With r2SCAN+rVV10, we obtain for the SrZrO3(110) [Pm-3m]/SiS2(010) [Ibam] interface a work of separation of 0.29 J/m², a shortest distance across of 2.94 Å and an interface dipole of 0.50 eV.
With r2SCAN+rVV10, we obtain for W(110) on YF3(001) (β-YF3 structure) (remark: this method failed a lab check: a work of adhesion's change between two substrates) a work of separation of 0.92 J/m², a work of adhesion (at most twice the metal's surface energy) of 0.92 J/m² and a contact angle of 140 degrees.
Calculations on Pna21 MgSiN2(010) on Fd-3m Gd2Ti2O7(100) with r2SCAN+rVV10 yield a work of separation of 1.87 J/m², a shortest distance across of 1.66 Å and an interface dipole of 1.06 eV.
With r2SCAN+rVV10, we obtain for the NiAs(10-10) [P63/mmc]/AlGaN2(100) [Pmc21] [wurtzite (11-20)] interface (remark: this method failed a lab check: work of separation) a work of separation of 1.07 J/m².